DFT results

Formula & Space group & System & Functional & Remark & Result \\
\hline
diamond cubic silicon & No. 227 & substitutional B paired with substitutional N (B_Si–N_Si), charge -1, C3v symmetry, local vibrational mode: the highest of 2, 2-fold degenerate & DFT-r2SCAN & - & ¹¹B→¹⁰B isotope shift of the harmonic frequency for the defect's B atom 27.5 cm⁻¹ \\
4H-silicon carbide & - & Si-on-C antisite paired with an O interstitial defect (Si_C–O_i), 4H polytype, charge +2, C1 symmetry, local vibrational mode: the highest of 5, mostly of atoms other than the defect's O and Si, in a phonon gap & DFT-r2SCAN & its lab check passed, but had no case like this & Δω_harm (²⁸Si→³⁰Si at defect Si) -1.4 cm⁻¹; ¹²C→¹³C isotope shift of the harmonic frequency for one C atom 2.32 Å from the defect's Si -6.9 cm⁻¹ \\
low quartz (silicon dioxide) & - & F at the O position paired with a Si monovacancy (F_O–V_Si), charge -1, C1 symmetry, local vibrational mode: the highest of 2, mainly a stretch of O-O, in a phonon gap & DFT-r2SCAN & its lab check passed, but had no case like this & harmonic ¹⁶O → ¹⁸O isotope shift for the defect O atom -18.6 cm⁻¹; harmonic mode shift Δν upon ¹⁸O labeling of one ¹⁶O site 1.48 Å away from the defect O -23.6 cm⁻¹ \\
alpha-aluminum oxide & - & Cl at the O position paired with a H interstitial defect (Cl_O–H_i), charge +2, C1 symmetry, local vibrational mode: the 3rd highest of 3, a bend or wag of H across its bond to O & DFT-r2SCAN & - & harmonic isotopic shift on replacing ¹⁶O with ¹⁸O at a site 0.99 Å from the defect's H -3.4 cm⁻¹ \\